crystal & system & theory & remark & result \\
\hline
OH-terminated amorphous SiO$_{2}$ (4.1 OH nm⁻²) & tricarbonyl(trimethylenemethane)ruthenium adsorbed on a full inhibitor layer of 1,2,4-triazole (bound by triazole + OH* → C2H2N3* + H2O; 3.4 per nm²), surface cell area 1.45 nm² & transition-state theory on ωB97M-V//r2SCAN+rVV10 & not checked against measurements; one patch of a glass that a learned potential made; the slab has a lower form; with estimated vibrations & k$_{B}$ T² d ln k$_{des}$/dT for molecular desorption at 250 °C 0.53 eV; log10 of the rate constant for non-dissociative desorption in s⁻¹ at 150 °C 11.2; log10 of the rate constant for non-dissociative desorption in s⁻¹ at 250 °C 12.5 \\
germanium (space group Fd-3m) substitutionally doped with thallium to 6.8×10²⁰ atoms/cm³ (1.56 atomic percent) & periodic charge-neutral doping, pristine r2SCAN lattice constants, SOC not included, using the L-valley conduction band edge & LAK on r2SCAN geometries & not checked against measurements & Fermi level position below the VBM in a rigid-band model of the undoped host with the same number of holes 0.322 eV; rigid-band density of states at the Fermi level of the undoped host at the same hole concentration 3.5e+21 per eV per cm³ \\